Computed values

At the GAM level, a (0001) surface slab of Au₂In₃ (t ≈ 13 Å, outermost In atoms replaced with Pd) shows a DOS within ~0.2 eV of E_F of 0.378 states/eV per atom.
According to rVV10, Nb₂Sn₃S₁₀ in C2/m has a hole effective mass (harmonic mean over directions) of 0.855 m_e.